Computed values

Within MS2, the magnesium copper germanide Mg2Cu3Ge (P63/mmc, No. 194) is found to have a density of electronic states g(E) within roughly 0.4 eV on either side of the Fermi level of 0.227 states/eV per atom.
Mg2ZnS2Te (Cmc21, No. 36) was studied in HSE06 hybrid DFT, where its mean atomic volume equals 24.7 Å³ per atom.
Experiment gives unstrained SiSe2 (phase not stated) a band gap of 2.4 eV. Within M06-SX, SiSe2 (P-3m1, No. 164) (under biaxial strain of +0.75% in the (0001) plane) is found to have a calculated Eg of 1.32 eV.
WSTe (P2/m, No. 10) (in the TiSTe lattice) was studied in HSE06 hybrid DFT, where its calculated Eg equals 0.00 eV.
Within PBEsol+SOC, MnNi2Al5 intermetallic (I4/mmm, No. 139) is found to have a density of electronic states g(E) within roughly 0.2 eV on either side of the Fermi level of 0.341 states/eV per atom, a maximum local spin moment of 2.342 μB and a maximum absolute site-resolved orbital moment m_orb of 0.014 μB.
Zn3S2Se (P63mc, No. 186) (8 GPa) was studied in GW (G0W0@r2SCAN), where its calculated Eg equals 3.42 eV.
Nb4Ni intermetallic (Fmmm, No. 69) was studied in DFT-LDA, where its calculated Eg equals 0.00 eV.
Within DFT-LDA, Mg3PdGa2Al3 intermetallic (P-62m, No. 189) (remark: doubtful) is found to have a density of electronic states g(E) within roughly 0.2 eV on either side of the Fermi level of 0.340 states/eV per atom.
PdPt3Si8 (Pm-3m) was studied in DFT (PBEsol), where its mean atomic volume equals 15.9 Å³ per atom.
Within r2SCAN meta-GGA, the copper tin antimonide CuSnSb2 (I-42d, No. 122) (1.5 GPa) is found to have a relative volume variation of -2.593 %.
CuAg2Sn4 intermetallic (C2/m, No. 12) was studied in r2SCAN meta-GGA, where its mean atomic volume equals 22.1 Å³ per atom.
Within r2SCAN meta-GGA, Cs4RbCuO2Se (P4/mmm, No. 123) is found to have a mean atomic volume of 35.4 Å³ per atom.